Formula & Case & Theory & Remark & Result \\
\hline
interstitial H in amorphous In-Sn-Zn oxide (In:Sn:Zn = 1:1:1) & Fermi level at the conduction band minimum, against ½H2 & r2SCAN & a learned potential made the glass; not checked against measurements & formation energy standard deviation among defect sites, charge +1 0.18 eV; std. dev. of ΔE$_f$ among defect sites (charge state -1, only hydride sites kept at -1) 0.52 eV \\
interstitial F in amorphous In-Ga-Zn oxide (In:Ga:Zn = 1:2:1) & Fermi level at the conduction band minimum, against ½F2 & r2SCAN & a learned potential made the glass; not checked against measurements & formation energy standard deviation among defect sites, charge -1 0.26 eV \\
substitutional F at the O site in a-InGaZnO with In:Ga:Zn = 10:1:1 & n-type limit (E$_F$ at the CBM), references ½F$_2$ and ½O$_2$ & HSE06 (relaxed in HSE06) & a learned potential made the glass; not checked against measurements; some sites trap no further electrons & formation energy standard deviation among defect sites, charge +1 0.28 eV \\
oxygen vacancy (V_O) in amorphous indium scandium oxide with In:Sc = 5:1 & Fermi level at the conduction band edge, relative to ½O$_2$ & HSE06 & a learned potential made the glass; not checked against measurements & formation energy standard deviation among defect sites, charge +2 0.71 eV \\
substitutional N at the O site in a-InGaZnO with In:Ga:Zn = 2:3:1 & n-type limit (E$_F$ at the CBM), references ½N$_2$ and ½O$_2$ & HSE06 (relaxed in HSE06) & a learned potential made the glass; not checked against measurements, and a related check on crystals missed & formation energy standard deviation among defect sites, charge +1 0.52 eV \\